{"compound": "CrB-type niobium monoboride", "space_group": "Cmcm, No. 63", "system": "P_B defect, substitution level 1/14", "method": "SOGGA11", "remark": "doubtful: it includes the strain energy of another functional's geometry", "energy of substitution [eV]": 0.57}
{"compound": "TiS2", "space_group": "I41/amd", "system": "Se substituting for S, 1 in 32", "method": "optB88-vdW", "remark": "doubtful: it includes the strain energy of another functional's geometry", "energy of substitution [eV]": 0.55}